{"compound": "MgMnTeO6", "space_group": "P312", "method": "r2SCAN", "Λ at κ_cum/κ_L = 0.5 (r2SCAN phonon BTE, 300 K) [nm]": 50.9, "four-phonon contribution to the total scattering rate of heat-carrying phonons at room temperature (BTE, r2SCAN) [%]": 3.8}
{"compound": "TiRu2Ge", "space_group": "Fm-3m", "method": "r2SCAN", "Λ at κ_cum/κ_L = 0.5 (r2SCAN phonon BTE, 300 K) [nm]": 29.3, "four-phonon contribution to the total scattering rate of heat-carrying phonons at room temperature (BTE, r2SCAN) [%]": 8.0}
{"compound": "Ra2HgSn", "space_group": "Amm2", "method": "r2SCAN", "Λ at κ_cum/κ_L = 0.5 (r2SCAN phonon BTE, 300 K) [nm]": 14.8, "four-phonon contribution to the total scattering rate of heat-carrying phonons at room temperature (BTE, r2SCAN) [%]": 13.3}
{"compound": "MnGeO4", "space_group": "Pmn2_1", "method": "r2SCAN", "Λ at κ_cum/κ_L = 0.5 (r2SCAN phonon BTE, 300 K) [nm]": 74.4, "four-phonon contribution to the total scattering rate of heat-carrying phonons at room temperature (BTE, r2SCAN) [%]": 2.9, "lattice heat conductivity over linear thermal expansivity (λ_lat/α) at room temperature with the r2SCAN functional [MW/m]": 7.36}